Simulation summary

Compound  Case  Theory  Remark  log10 of the net rate per site in s⁻¹ at 250 °C, ignoring competing reactions  log10 of the net rate per site in s⁻¹ at 400 °C, ignoring competing reactions  log10 of the net rate per site in s⁻¹ at 550 °C, ignoring competing reactions
amorphous SiO2 film surface with an areal OH density of 4.1/nm²  reaction O-H* + MoOF4 → O-MoOF3* + HF at a full inhibitor layer of acetic acid (bound by AcOH + OH* → C2H3O2* + H2O; 3.4 per nm²), less one molecule per cell,, at a gas pressure of 10 Pa, in a 1.45 nm² simulation cell  transition-state theory on optB88-vdW//r2SCAN+rVV10  not checked against measurements; one patch of a glass that a learned potential made; the slab has a lower form; with estimated vibrations  -0.7  -0.8  -0.7